Computed values

CsK4Cl5 (Immm) by r²SCAN => energy of formation -2.22 eV/atom